Crystal, Space group, Case, Method, Remark, Result
am-In₂O₃, -, "In atom (bonded to 6 O; 3.37 Å from the defect) at interstitial H (charge +1; as a hydroxyl; nearest metals In at 2.7 Å, In at 2.7 Å, In at 2.7 Å, In at 2.8 Å and In at 2.9 Å)", r²SCAN, "such values missed their lab check, which had only other elements; a learned potential made the glass", quadrupole coupling C_Q of ¹¹⁵In -277 MHz; field-gradient asymmetry η 0.67
In_i in amorphous Si₂N₂O, -, "charge state +1, averaged over cells", HSE06 on r2SCAN geometries, not checked against measurements; a learned potential made the glass; a lower path may be missing, barrier to migrate 10 Å from its lowest site 4.42 eV
"p(2×2)-O/Ir(111) (0.25 ML, fcc hollow)", -, "Cl atom (bonded to Ir of the surface) of reacted TaCl5 (split into Cl4Ta (on Ir and O) and Cl (on Ir)), surface coverage 0.98 nm⁻²", r2SCAN ΔSCF on r2SCAN+rVV10 geometries, not checked against measurements; other products may be lower, "core-level Cl 2p3/2 binding-energy shift (relative to Cl bonded to Ta in gaseous TaCl5, the mean over its unlike such atoms, after adding the adsorbate-free surface's work function) -3.49 eV; initial-state part of the Cl 2p3/2 shift (relative to Cl bonded to Ta in gaseous TaCl5, the mean over its unlike such atoms, after adding the adsorbate-free surface's work function) -0.80 eV; final-state (screening) part of the Cl 2p3/2 shift (relative to Cl bonded to Ta in gaseous TaCl5, the mean over its unlike such atoms, after adding the adsorbate-free surface's work function) -2.69 eV"
gas-phase dissociation GaCl3(NCMe) → GaCl3 + MeCN, -, NCMe: acetonitrile, B2GP-PLYP-D3(BJ)//ωB97X-D3(BJ), not checked against measurements, bond dissociation energy at 0 K 0.97 eV
monoclinic IGZO, No. 10, "Os_Ga center, Ga and Zn ordered in rows, charge +2, spin 1/2, about Cs symmetry, nucleus: O with 1 Os at 1.82 Å, 1 Ga at 2.01 Å and 1 Zn at 2.15 Å, 1.82 Å from the atom with the most spin, mean of 2 alike", r2SCAN on HSE06 geometries, -, quadrupole coupling eQVzz/h of ¹⁷O 6.84 MHz; net spin on the atom (in its Voronoi cell) 0.111 electrons
the gas-phase ion-pair formation e⁻ + guan → (CH3)2NC(N)NCH(CH3)2⁺ (rearranged) + iPr⁻ + e⁻, -, "parent molecule: the neutral radical of the N,N'-diisopropyl-2-dimethylamidoguanidinato ligand", B2GP-PLYP-D3(BJ)//ωB97X-D3(BJ), not checked against measurements, thermochemical threshold energy at 0 K 8.27 eV
2H-molybdenum(IV) sulfide, No. 194, "N_S-O_S complex, 2H polytype, at the measured lattice, charge -1, atom: Mo with 1 N at 2.02 Å, 1 O at 2.08 Å and 4 S at 2.41 to 2.42 Å, 2.0 Å from the defect", PBEsol ΔSCF on r2SCAN geometries, "such values missed their lab check, which had only other elements", core-level Mo 3d binding-energy shift (relative to the perfect crystal) -0.20 eV
the reaction CH2CHC* → CH2* + CHC* on Co/Si-terminated CoSi(100) precovered with 15.4 Si per nm², -, 1.17 nm² cell, rev-vdW-DF2, not checked against measurements; the surface itself rearranges, reaction energy (each species adsorbed separately) -0.22 eV
(0001) surface of α-Al₂O₃ with 10.2 HCl per nm² adsorbed on the clean surface, -, "reaction HCl(g) → HCl(surface, split or whole), surface area of 1.37 nm² per cell", r2SCAN+rVV10, "not checked against measurements; a rebuilt layer, which a real surface needn't reach", mean reaction energy (from zero up to this coverage) -1.28 eV; mean reaction energy (from 7.3 per nm² up to this coverage) -0.54 eV
bare TiN(100), -, "reaction HBpin → C6H12BO2* + H* (by C-H scission, on the surface's metal atoms; HBpin = pinacolborane), 1.16 nm² cell", r2SCAN+rVV10, -, C-H distance at the transition state (a bond that the reaction breaks) 1.74 Å; lower bound on the transition state's imaginary frequency 834 cm-1
gaseous PdO(OH), -, name: hydroxooxopalladium, ωB97M-V//ωB97X-D3(BJ), -, Pd 4d share of the extra electron's orbital in the relaxed anion 47 %; O 2p share of the extra electron's orbital in the relaxed anion 23 %; Pd 5s share of the extra electron's orbital in the relaxed anion 15 %; share of the extra electron's orbital in the relaxed anion that lies outside the free atoms' occupied shells 16 %; root-mean-square radius of the extra electron's orbital in the relaxed anion 1.5 Å
amorphous In-Ga-Zn oxide (In:Ga:Zn = 4:1:1), -, "O atom (bonded to 4 In at 2.08 to 2.50 Å), defect-free, quenched sample 2", r²SCAN, such values missed their lab check; a learned potential made the glass, quadrupole coupling C_Q of ¹⁷O -2.54 MHz; field-gradient asymmetry η 0.42